With r2SCAN, against HSE06's band edges, we obtain for Fe on Y's site in YWN3 (C2/c) a position of the defect's donor level below E_CBM of 2.77 eV, an energy of the defect's acceptor level (E_VBM = 0) of 2.18 eV and a distance of the deepest charge transition level from the closer band edge of 1.20 eV.
Calculations on interstitial Zn in ordered Mg0.25Hg0.5Cd0.25S (I-42m, tetragonal) with a hydrogen-like model (on r2SCAN+rVV10's band mass) (remark: a hydrogen-like estimate) yield a position of the defect's donor level below E_CBM of 0.01 eV and a distance of the deepest charge transition level from the closer band edge of 0.05 eV.
Calculations on Cr replacing In in CdInPSe (R3m, rhombohedral) with r2SCAN+rVV10, against HSE06's band edges yield a position of the defect's donor level below E_CBM of 0.68 eV, an energy of the defect's acceptor level (E_VBM = 0) of 1.15 eV and a distance of the deepest charge transition level from the closer band edge of 0.68 eV.
With r2SCAN, against HSE06's band edges, we obtain for interstitial S in Y3InO6 (R-3, rhombohedral) a position of the defect's donor level below E_CBM of 3.38 eV, an energy of the defect's acceptor level (E_VBM = 0) of 3.68 eV and a distance of the deepest charge transition level from the closer band edge of 1.82 eV.
With a hydrogen-like model (on r2SCAN+rVV10's band mass), we obtain for interstitial Mg in InGeSe3 (P-31m) (remark: a hydrogen-like estimate) a position of the defect's donor level below E_CBM of 0.01 eV and a distance of the deepest charge transition level from the closer band edge of 0.05 eV.
Calculations on interstitial Cu in SrZn2O3 (Immm, orthorhombic) with a hydrogen-like model (on r2SCAN's band mass) (remark: a hydrogen-like estimate) yield a position of the defect's donor level below E_CBM of 0.01 eV and a distance of the deepest charge transition level from the closer band edge of 0.01 eV.
Calculations on interstitial Li in Ba3La4O9 (R3) with r2SCAN, against HSE06's band edges yield a position of the defect's donor level below E_CBM of 0.57 eV and a distance of the deepest charge transition level from the closer band edge of 0.57 eV.
With r2SCAN, against HSE06's band edges, we obtain for interstitial Si in copper zinc tin sulphide (I-42m, tetragonal) a position of the defect's donor level below E_CBM of 0.71 eV and a distance of the deepest charge transition level from the closer band edge of 0.44 eV.
Calculations on interstitial Ag in Rb2US4 (I4/mmm, tetragonal) with r2SCAN+rVV10, against HSE06's band edges yield a position of the defect's donor level below E_CBM of 0.18 eV and a distance of the deepest charge transition level from the closer band edge of 0.18 eV.
With r2SCAN+rVV10, against HSE06's band edges, we obtain for interstitial Mg in Ag2HgGeTe2S2 (C2, monoclinic) a position of the defect's donor level below E_CBM of 0.05 eV and a distance of the deepest charge transition level from the closer band edge of 0.05 eV.
Calculations on interstitial F in wurtzite cadmium(II) telluride with r2SCAN, against HSE06's band edges yield a position of the defect's donor level below E_CBM of 1.37 eV, an energy of the defect's acceptor level (E_VBM = 0) of 0.18 eV and a distance of the deepest charge transition level from the closer band edge of 0.18 eV.
Calculations on Rh replacing Si in 4H-carborundum (P6_3mc, hexagonal) with r2SCAN, against HSE06's band edges yield a position of the defect's donor level below E_CBM of 1.38 eV and an energy of the defect's acceptor level (E_VBM = 0) of 2.33 eV.
With a hydrogen-like model (on r2SCAN's band mass), we obtain for interstitial Al in diamond-cubic germanium (Fd-3m, cubic) (remark: a hydrogen-like estimate) a position of the defect's donor level below E_CBM of 0.01 eV and a distance of the deepest charge transition level from the closer band edge of 0.01 eV.
With a hydrogen-like model (on r2SCAN's band mass), we obtain for interstitial Al in spinel magnesium orthogermanate (remark: a hydrogen-like estimate) a position of the defect's donor level below E_CBM of 0.07 eV.
With a hydrogen-like model (on r2SCAN's band mass), we obtain for interstitial Cu in PdSe (P42/mbc) (remark: a hydrogen-like estimate) a position of the defect's donor level below E_CBM of 0.01 eV and a distance of the deepest charge transition level from the closer band edge of 0.01 eV.
Calculations on Al on Ge's site in Ag2CdGeS4 (Pna21) with r2SCAN, against HSE06's band edges yield a position of the defect's donor level below E_CBM of 1.81 eV, an energy of the defect's acceptor level (E_VBM = 0) of 0.20 eV and a distance of the deepest charge transition level from the closer band edge of 0.20 eV.
With r2SCAN, against HSE06's band edges, we obtain for V on Zr's site in ZrO2 (Pca21) a position of the defect's donor level below E_CBM of 3.26 eV, an energy of the defect's acceptor level (E_VBM = 0) of 2.79 eV, a distance of the deepest charge transition level from the closer band edge of 2.70 eV, a photon energy ħω_max at the maximum of the defect emission band of 1.78 eV and a classical capture barrier height in the configuration coordinate diagram of 0.77 eV.
Calculations on interstitial Ni in LuGG garnet with r2SCAN, against HSE06's band edges yield a position of the defect's donor level below E_CBM of 1.83 eV and a distance of the deepest charge transition level from the closer band edge of 2.21 eV.
Calculations on interstitial O in ordered In0.5Al0.5N (Pmc2_1, orthorhombic) with r2SCAN, against HSE06's band edges yield a position of the defect's donor level below E_CBM of 1.84 eV, an energy of the defect's acceptor level (E_VBM = 0) of 2.40 eV and a distance of the deepest charge transition level from the closer band edge of 0.66 eV.
With r2SCAN, against HSE06's band edges, we obtain for Rh on Si's site in monoclinic Cu2SiS3 (Cc) a position of the defect's donor level below E_CBM of 1.64 eV, an energy of the defect's acceptor level (E_VBM = 0) of 1.30 eV, a distance of the deepest charge transition level from the closer band edge of 1.15 eV, a photon energy ħω_max at the maximum of the defect emission band of 1.21 eV and a classical capture barrier height in the configuration coordinate diagram of 4.03 eV.
With a hydrogen-like model (on r2SCAN's band mass), we obtain for interstitial Li in Mg2C3 (Pnnm) (remark: a hydrogen-like estimate) a position of the defect's donor level below E_CBM of 0.08 eV and a distance of the deepest charge transition level from the closer band edge of 0.08 eV.
With r2SCAN, against HSE06's band edges, we obtain for interstitial Se in coesite (silicon(IV) oxide) a position of the defect's donor level below E_CBM of 5.01 eV, an energy of the defect's acceptor level (E_VBM = 0) of 5.02 eV and a distance of the deepest charge transition level from the closer band edge of 2.69 eV.
Calculations on Zn on Pb's site in PbZrO3 (Pbam) with r2SCAN, against HSE06's band edges yield a position of the defect's donor level below E_CBM of 3.53 eV, an energy of the defect's acceptor level (E_VBM = 0) of 3.23 eV and a distance of the deepest charge transition level from the closer band edge of 0.62 eV.
With r2SCAN, against HSE06's band edges, we obtain for Pd replacing In in indium(II) sulfide (Pnnm, orthorhombic) a position of the defect's donor level below E_CBM of 1.87 eV, an energy of the defect's acceptor level (E_VBM = 0) of 1.03 eV, a distance of the deepest charge transition level from the closer band edge of 1.03 eV, a photon energy ħω_max at the maximum of the defect emission band of 0.84 eV and a classical capture barrier height in the configuration coordinate diagram of 0.55 eV.